Simulation summary

When the gas-phase dissociative electron attachment e⁻ + SiH3(iBu) → SiH3⁻ + iBu is calculated with r²SCAN-D4//ωB97X-D3(BJ) (remark: not checked against measurements), the thermochemical threshold energy at 0 K is 2.00 eV. We ran PBE0-D3(BJ)//ωB97X-D3(BJ) on the gas-phase dissociative electron attachment e⁻ + As(NMe2) → As + NMe2⁻ (remark: not checked against measurements; a ground state's spin is unsure) and found that its thermochemical threshold energy at 0 K is 1.80 eV. We ran B2GP-PLYP-D3(BJ)//ωB97X-D3(BJ) on electron-impact cracking of AlBr3(C2H4) gas to AlBr3⁺ + C2H4 + 2e⁻ (remark: not checked against measurements) and found that its thermochemical threshold energy at 0 K is 10.91 eV. When electron-impact ion-pair formation from gas-phase GeH2(OH)2 yielding GeH2(OH)⁺ and OH⁻ is calculated with r²SCAN-D4//ωB97X-D3(BJ) (remark: not checked against measurements), the thermochemical threshold energy at 0 K is 10.30 eV. We ran CCSD(T)//ωB97X-D3(BJ) on the gas-phase dissociative electron attachment e⁻ + disilazane → SiH3NH + SiH3⁻ (remark: not checked against measurements) and found that its thermochemical threshold energy at 0 K is 3.27 eV. We ran r²SCAN-D4//ωB97X-D3(BJ) on the gas-phase dissociative ionization e⁻ + GaCl(NH2)2 → Ga(NH2)2⁺ + Cl + 2 e⁻ (remark: not checked against measurements) and found that its thermochemical threshold energy at 0 K is 11.24 eV. When the gas-phase dissociative ionization e⁻ + CHClBrI → CClBrI + H⁺ + 2 e⁻ is calculated with B2GP-PLYP-D3(BJ)//ωB97X-D3(BJ) (remark: this method's mean absolute error is over its lab check's limit), the thermochemical threshold energy at 0 K is 17.41 eV. When the gas-phase dissociative ionization e⁻ + BH(NMe3) → BH + NMe3⁺ + 2 e⁻ is calculated with ωB97M-V//ωB97X-D3(BJ) (remark: not checked against measurements; a ground state's spin is unsure), the thermochemical threshold energy at 0 K is 8.78 eV. We ran ωB97M-V//ωB97X-D3(BJ) on the gas-phase dissociative electron attachment e⁻ + MoO2Cl(OiPr) → MoO2(OiPr)⁻ + Cl (remark: not checked against measurements; far from the other functionals) and found that its thermochemical threshold energy at 0 K is 2.33 eV. We ran r²SCAN-D4//ωB97X-D3(BJ) on the gas-phase ion-pair formation e⁻ + AsH2Me → AsHMe⁺ + H⁻ + e⁻ (remark: not checked against measurements) and found that its thermochemical threshold energy at 0 K is 11.01 eV. When the gas-phase DI channel e⁻ + ZrCl4(CO) → 2e⁻ + ZrCl3(CO)⁺ + Cl is calculated with PBE0-D3(BJ)//ωB97X-D3(BJ) (remark: not checked against measurements), the thermochemical threshold energy at 0 K is 11.70 eV. When the gas-phase dissociative ionization e⁻ + SiMe2(OH)2 → SiMe(OH)2⁺ + CH3 + 2 e⁻ is calculated with PBE0-D3(BJ)//ωB97X-D3(BJ) (remark: not checked against measurements), the thermochemical threshold energy at 0 K is 10.29 eV. When the electron-impact cleavage of gaseous [LiBr]2 into the monomer cation LiBr⁺, a neutral LiBr monomer and 2 outgoing electrons is calculated with B2GP-PLYP-D3(BJ)//ωB97X-D3(BJ) (remark: not checked against measurements), the thermochemical threshold energy at 0 K is 11.09 eV. We ran r²SCAN-D4//ωB97X-D3(BJ) on SnF⁻ formation by electron attachment to gas-phase SnFI with loss of a neutral iodine atom (remark: not checked against measurements) and found that its thermochemical threshold energy at 0 K is 1.64 eV. When the gas-phase electron-impact dissociative ionization BH(CO) + e⁻ → H⁺ + B(CO) + 2e⁻ is calculated with B2GP-PLYP-D3(BJ)//ωB97X-D3(BJ) (remark: not checked against measurements), the thermochemical threshold energy at 0 K is 17.98 eV. We ran r²SCAN-D4//ωB97X-D3(BJ) on electron-impact ion-pair formation from gas-phase PbOCl giving PbO⁺ and Cl⁻ (remark: not checked against measurements) and found that its thermochemical threshold energy at 0 K is 7.64 eV.